| Crystal | Case | Theory | Remark | Change in peak energy of the proposed reaction pathway from the clean surface, both referenced to the gas phase [eV] |
|---|---|---|---|---|
| the reaction Nb(CH3)3Cl2* → Nb(CH3)3Cl* + Cl* on Si-terminated NbSi2(10-12) precovered with 6.5 CH3 per nm² | 1.53 nm² cell | rev-vdW-DF2 | this method missed its lab check on clean surfaces' barriers; the barrier may be far too high, as the path may not begin at the reactant's lowest pose; the surface itself rearranges; the layer rearranges into a higher form than its reference, and a lower one may exist; may include a further rebuilding of the surface; no saddle was found on the path; it binds differently on the clean surface | 2.68 |
| the reaction Co(CO)3(NO)* → Co(CO)2(NO)* + CO* on Si-terminated CoSi2(111) precovered with 5.4 Co per nm² | 1.12 nm² cell | rev-vdW-DF2 | this method missed its lab check on clean surfaces' barriers; no saddle was found on the path; it binds differently on the clean surface; the clean surface's value is doubtful | -2.94 |
| Ni(PF3)4* → Ni(PF3)3* + PF3* on N(CH3)2-precovered (2.6 nm⁻²) Ni/Si-terminated NiSi(111) | simulation cell of 1.54 nm² in the surface plane | rev-vdW-DF2 | this method missed its lab check on clean surfaces' barriers; the clean surface was searched harder than the layer; no saddle was found on the path | 0.21 |
| the reaction NiCp(NO)* → Ni(Cp)* + NO* on Ni-terminated δ-Ni2Si(100) (axes b < a < c) precovered with 4.8 I per nm² | 1.05 nm² cell | optB88-vdW//rev-vdW-DF2 | the same calculation in rev-vdW-DF2 missed its lab check on clean surfaces' barriers; no saddle was found on the path; it binds differently on the clean surface | 1.03 |